{"compound": "Ru (ruthenium metal)", "space_group": "#194", "system": "sheared along [11-2-3] on (11-22), cell otherwise free to relax", "method": "DFT (r2SCAN)", "true shear stress at a shear strain of 1.4% [GPa]": 3.05, "true shear stress at a shear strain of 3.5% [GPa]": 7.55, "true shear stress at a shear strain of 7% [GPa]": 14.4, "true shear stress at a shear strain of 10.5% [GPa]": 19.8, "true shear stress at a shear strain of 14% [GPa]": 23.1, "true shear stress at a shear strain of 17.5% [GPa]": 23.8}
{"compound": "MoSi2", "space_group": "I4/mmm", "system": "Ge on Mo's site", "method": "RPBE + defect scattering theory", "remark": "not checked against measurements; only the initial slope, as a whole at.% may add far less; may not be converged with the cell's size", "isotropic average of the dilute-limit defect resistivity per at.% [μΩ cm per at.%]": 428}
{"compound": "Rh (metallic rhodium)", "space_group": "#225", "system": "unsupported (110) film with a thickness of 1.75 nm, made, 13-layer slab", "method": "PBEsol + non-self-consistent spin-orbit coupling on rescaled r2SCAN geometries", "remark": "functionals differ widely on its moments", "electronic density of states at the Fermi energy, N(EF) [states/(eV atom)]": 1.37}
{"compound": "beta-trisilicon tetranitride", "system": "P_Si-P_Si associate, charge -1, spin 1/2, about C1 symmetry, nucleus: N with 3 Si at 1.72 to 1.74 Å, 3.04 Å from the atom with the most spin", "method": "hybrid DFT (HSE06)", "remark": "this charge is never the stable one", "principal component of A(¹⁴N) with the smallest absolute value [MHz]": 2.78, "nitrogen-14 hyperfine interaction tensor eigenvalue with the middle absolute value [MHz]": 2.86, "principal ¹⁴N hyperfine coupling constant of largest magnitude [MHz]": 8.04, "core polarisation term of the ¹⁴N isotropic HFCC [MHz]": -1.55}
{"compound": "O_i in a-In-Ga-Zn-O (In:Ga:Zn = 4:1:1)", "system": "peroxo species when q = 0, r(O–In) = 2.22, 2.30, 2.30 Å and, for the partner atom, r(O′–In) = 2.16, 2.17 Å", "method": "DFT (r2SCAN)", "remark": "a learned potential made the glass; not checked against measurements, and a related check on crystals missed; a single hole may be bound too weakly; one site in one model; includes a lasting rearrangement of the glass", "effective Hubbard correlation energy U of the defect [eV]": -0.62}
{"compound": "the gas-phase reaction Mo(Me-amd)3 + NH3 → Mo(NH2)(Me-amd)2 + HMe-amd", "system": "Me-amd: N,N'-dimethylacetamidinato", "method": "transition-state theory on PBE0-D3(BJ)", "remark": "not checked against measurements; the saddle lies below the separated products; a ground state's spin is unsure; the reactants first form a complex; the barrier from the reactants' complex may be much higher", "log10 k_eff (s⁻¹) per molecule at 100 Pa co-reactant pressure and 200 °C": -1.7, "log10 k_eff (s⁻¹) per molecule at 100 Pa co-reactant pressure and 300 °C": 0.3, "log10 k_eff (s⁻¹) per molecule at 100 Pa co-reactant pressure and 400 °C": 1.6}
{"compound": "bare (-111) surface of monoclinic HfO2", "system": "etch step SF6(g) → 3 F (each on 1 Hf) + SF3 (near the surface, with no covalent bond to it), where the SF3 is held as a cation (SF6 breaking its S-F bond), in-plane supercell area: 1.31 nm2", "method": "r2SCAN+rVV10", "remark": "not checked against measurements", "adsorption energy of the reactant in the initial state, negative when bound [eV]": -0.45}
{"compound": "gas-phase reaction GeH3(NEt2) → GeH3(NHEt) + C2H4", "method": "CCSD(T)//PBE0-D3(BJ)", "remark": "not checked against measurements", "one-step activation enthalpy at 298 K [kJ/mol]": 266.5}
{"compound": "TiSi2 (titanium disilicide)", "space_group": "#70", "system": "Rh_Ti, element-rich limits at μi = μi(pure element) or where a vacancy formation energy reaches zero, other compounds neglected", "method": "DFT (r2SCAN)", "remark": "not checked against measurements", "solution energy of Rh under Ti-rich conditions, relative to bulk Rh [eV]": 0.64, "solution energy of Rh under Si-rich conditions, relative to bulk Rh [eV]": -0.95}
{"compound": "Ru(EtCp)2 adsorbed on bare AlN(10-10)", "system": "coverage 0.59 × 10¹⁴ cm⁻², molecular state", "method": "HSE06-D3//r2SCAN+rVV10", "remark": "not checked against measurements; partly dissociated, with a bond stretched by over 18%", "ΔE_ads (negative means binding) [eV]": -1.93}
{"compound": "hydroxylated wurtzite ZnO(0001), with 5.6 bridging OH per nm², after adsorbing 0.9 HCl per nm²", "system": "reaction HCl(g) → HCl(surface, split or whole), 1.08 nm² cell", "method": "rev-vdW-DF2//r2SCAN+rVV10", "remark": "not checked against measurements; a rebuilt layer, which a real surface needn't reach; the polar slab has an unscreened field", "mean reaction energy between zero coverage and this coverage [eV]": -2.25}
{"compound": "regular Si-Si bond with added 2 F near the interface of SiO2 on Si(001) (model 2)", "system": "Si side of interface 1, d = 1.9 Å", "method": "TASK", "remark": "one site in one model; one charge is only metastable; the same calculation in HSE06 missed its lab check", "(+2/0) charge transition level above the Si VBM [eV]": -1.43}
{"compound": "gas-phase reaction SiCl3N(C(CH3)(NCH(CH3)2))(CH(CH3)2) → SiCl3NHCH(CH3)2 + CH3CH(CH3)NCCH2", "method": "r2SCAN-D4//PBE0-D3(BJ)", "remark": "not checked against measurements", "heat of reaction, ΔH, at 298 K [kJ/mol]": 134.1}
{"compound": "amorphous WO3 slab with a surface OH density of 4.1 per nm², modeling the native oxide on tungsten", "system": "reaction Hf(NO3)4 → Hf(NO3)3* + NO3*, 1.46 nm² periodic slab model", "method": "r2SCAN+rVV10", "remark": "this method missed its lab check on barriers; one patch of a glass that a learned potential made; the saddle covers only part of the step", "activation barrier relative to the adsorbed state [eV]": 0.67, "ETS − E(separated reactants) [eV]": -0.80}
{"compound": "gas-phase dissociative ionization e⁻ + HfCl4(SMe2) → HfCl3(SMe2) + Cl⁺ + 2 e⁻", "method": "B2GP-PLYP-D3(BJ)//ωB97X-D3(BJ)", "remark": "not checked against measurements", "thermochemical threshold at 0 K [eV]": 18.09}
{"compound": "the gas-phase reaction Cu(acac)(vtms) → Cu(acac) + SiMe3(vinyl)", "system": "acac: acetylacetonato, vtms: vinyltrimethylsilane", "method": "a collision-limit estimate on CCSD(T)//PBE0-D3(BJ)", "remark": "not checked against measurements", "upper limit of log10 k∞ (k∞ in s⁻¹) at 200 °C": -0.6, "upper limit of log10 k∞ (k∞ in s⁻¹) at 300 °C": 2.9, "upper limit of log10 k∞ (k∞ in s⁻¹) at 400 °C": 5.4}
{"compound": "reaction Ti(CH3CH(CH3)OH)(CH3CH(CH3)O)3N* → Ti(CH3CH(CH3)O)3N* + CH3CH(CH3)OH* on N/Ti-terminated TiN(100)", "method": "optB88-vdW//rev-vdW-DF2", "remark": "the same calculation in rev-vdW-DF2 missed its lab check", "Ea from the adsorbed reactant [eV]": 0.49}
{"compound": "clean (100) surface of silicon with buckled dimers in a p(2×2) arrangement", "system": "one impact of a neutral 5 eV Cl atom, incident perpendicular to a 0 K slab, targeted 0.1 Å from the uppermost Si atom, undeflected path passing 0.10 Å from a top Si atom and 1.82 Å from one 1.4 Å below the top", "method": "r2SCAN molecular dynamics", "remark": "one trajectory, not a mean", "maximum penetration depth of Cl below the topmost surface atom (negative if above it) [angstrom]": -0.19, "r_min(projectile–Si) over the trajectory [angstrom]": 1.60, "max. recoil energy (target Si atoms) [eV]": 7.66}
{"compound": "gaseous TeMe(NHMe)", "system": "name: methyl(methylamido)tellurium", "method": "PBE0-D3(BJ)//ωB97X-D3(BJ)", "remark": "not checked against measurements; the ion is at best metastable", "EA (adiabatic) [eV]": 0.10, "E(neutral) − E(anion) at the anion's equilibrium geometry [eV]": 1.24}
{"compound": "gaseous Ru(cod)(CO)3⁺", "system": "doublet, cation of: tricarbonyl(1,5-cyclooctadiene)ruthenium", "method": "ωB97X-D3(BJ)", "maximum Hirshfeld spin population on a single CO ligand": 0.07}
{"compound": "clean NiSi(010) (Pnma setting, b the shortest axis)", "system": "O atom (bonded to Si and 2 Ni of the surface) of reacted O3 (split into O (on Si) and 2 × O (on Ni and Si)), adsorbed at a surface density of 0.89 × 10¹⁴ per cm²", "method": "RPBE ΔSCF on r2SCAN+rVV10 geometries", "remark": "not checked against measurements; the thin slab distorts; the surface is metastable, as it has a lower form; other products may be lower", "O 1s core-level shift vs. O-bonded O in gaseous O3 (adsorbate-free surface work function added to the binding energy) [eV]": -6.72}
{"compound": "In-Ga-Zn oxide (amorphous, 2:1:3 metal atomic ratio)", "system": "O atom (bonded to 1 Ga and 2 Zn at 1.83 to 1.95 Å), undefected host, quenched structure no. 1", "method": "LAK on r2SCAN geometries", "remark": "such values missed their lab check; a learned potential made the glass", "¹⁷O QCC (C_Q) [MHz]": 3.45}
{"compound": "(100)-oriented TiO2/HfO2 superlattice in the rutile structure", "system": "2 and 1 cation planes in turn, stress-free, space group Pnn2, the ideal rutile cell's axes", "method": "r2SCAN+rVV10", "remark": "not checked against measurements; the rutile cell can't hold a distortion that may lower it", "a-axis lattice constant [angstrom]": 4.659, "b [angstrom]": 4.656, "lattice parameter c [angstrom]": 3.070, "volume per formula unit [Å^3]": 33.30}
{"compound": "polar orthorhombic (Pca21) ZrO2 with V on 12.5% of the cation sites and compensating vacancies on 3.12% of the cation sites", "system": "stress-free, one quasi-random Zr27V4O64 cell", "method": "hybrid DFT (HSE06)", "remark": "not checked against measurements; the polar phase is strongly distorted", "calculated bandgap (counting any defect levels) [eV]": 3.81}
{"compound": "gas-phase reaction Ru(cyclo[CHCHCHCHN])(EtCp) + Si(OH)(NH2)3 → Ru(cyclo[CHCHCHCHN])(OSi(NH2)3) + EtCpH", "system": "second reactant: a molecular model of a silanol on nitride; surface modeled: silicon nitride; EtCpH: 1-ethylcyclopentadiene", "method": "transition-state theory with Eckart tunneling on ωB97M-V//ωB97X-D3(BJ)", "remark": "not checked against measurements; another of the model's groups binds in the highest saddle, which may lie too low; part of the path wasn't followed, so the barrier may be higher", "decadic logarithm of the fraction of reactive collisions in the infinite-pressure limit at 100 °C": -31.2, "decadic logarithm of the fraction of reactive collisions in the infinite-pressure limit at 200 °C": -26.3, "decadic logarithm of the fraction of reactive collisions in the infinite-pressure limit at 300 °C": -23.0, "decadic logarithm of the fraction of reactive collisions in the infinite-pressure limit at 400 °C": -20.7}
{"compound": "dissociative electron ionisation of an isolated GaCl2I molecule into GaClI⁺, atomic chlorine and 2 outgoing electrons", "method": "r2SCAN-D4//ωB97X-D3(BJ)", "remark": "not checked against measurements", "thermochemical threshold at 0 K [eV]": 11.84}
{"compound": "one Y atom on free-standing monolayer 1H-MoS2 with one Mo vacancy", "method": "rev-vdW-DF2 on r2SCAN+rVV10 geometries", "remark": "not checked against measurements; leaving the opening costs more", "activation energy for penetration of the sheet from its lowest-energy site [eV]": 3.46}
{"compound": "TaCl3(NSi2H6) + Cl⁺ + 2e⁻ channel in the electron ionization of gas-phase TaCl4(NSi2H6)", "method": "ωB97M-V//ωB97X-D3(BJ)", "remark": "not checked against measurements", "thermochemical threshold at 0 K [eV]": 16.81}
{"compound": "Si2N2O/Si(001) interface", "system": "mean line of the regular N atoms inside the amorphous Si2N2O in a stack", "method": "r2SCAN ΔSCF on HSE06 geometries", "remark": "one small model of the interface", "depth of the N 1s core level below the Si valence band maximum, calibrated using one measured XPS peak [eV]": 397.48}
{"compound": "amorphous GaZnO_x (Ga/Zn = 1/1)", "system": "H atom (of a hydroxyl; nearest O at 0.977 and 1.91 Å; its O has Ga at 1.85 Å (which has 4 O), Zn at 2.03 Å (4 O), Zn at 2.47 Å (3 O)) at interstitial H (charge -1; as a hydroxyl; nearest metals Ga at 2.5 Å, Ga at 2.5 Å, Zn at 2.5 Å, Zn at 2.6 Å and Zn at 2.8 Å)", "method": "HSE06 on r2SCAN geometries", "remark": "such values missed their lab check, which had only other elements; a learned potential made the glass; metals trap two of the electrons, and in HSE06 such forms are almost never as stable as charge +1", "²H C_Q [MHz]": 0.249, "EFG asymmetry parameter η": 0.05}
{"compound": "gaseous SiH2Cl2", "system": "name: dichlorosilane (DCS)", "method": "ωB97X-D3(BJ)", "Hirshfeld charge q(Si) [e]": 0.35, "net charge on each H atom from Hirshfeld population analysis [e]": -0.06, "net charge on each Cl atom from Hirshfeld population analysis [e]": -0.12}
{"compound": "W in place of one Si atom 4.5 Å below the Si-terminated IrSi(011) surface", "system": "axes b < a < c", "method": "BEEF-vdW on rescaled rev-vdW-DF2 geometries", "remark": "the same calculation in rev-vdW-DF2 missed its lab check on pure metals; a whole plane shifted sideways, so it may depend on the slab's size", "ΔE_sub (W from W(s), Si to Si(s)) [eV]": 2.28}